We ran HSE06 on a substitutional K impurity at the Zn site in MgO2Zn (Pmc21) (alloy with ordered site occupancies) and found that its shortest K–O bond length, q = +1 is 2.38 Å, its K displacement from the ideal lattice site, charge state +1 is 0.15 Å, its shortest K–O bond length, q = 0 is 2.38 Å, its K displacement from the ideal lattice site, charge state 0 is 0.16 Å, its shortest K–O bond length, q = -1 is 2.39 Å and its K displacement from the ideal lattice site, charge state -1 is 0.03 Å.

We ran r2SCAN on a substitutional K impurity at the Sn site in ordered inverse spinel O4SnZn2 (P4122) (remark: this charge state isn't settled) and found that its shortest K–O bond length, q = -2 is 2.35 Å, its K displacement from the ideal lattice site, charge state -2 is 0.22 Å, its shortest K–O bond length, q = -3 is 2.41 Å and its K displacement from the ideal lattice site, charge state -3 is 0.17 Å.

When a substitutional K impurity at the Hf site in HfO4Zr (P-1) (alloy with ordered site occupancies) is calculated with r2SCAN, the shortest K–O bond length, q = -3 is 2.31 Å and the K displacement from the ideal lattice site, charge state -3 is 0.11 Å.

We ran DD-RSH-CAM on a substitutional K impurity at the Zr site in O6Pb2TiZr (R3m) (remark: this charge state isn't settled) and found that its shortest K–O bond length, q = -3 is 2.28 Å and its K displacement from the ideal lattice site, charge state -3 is 0.19 Å.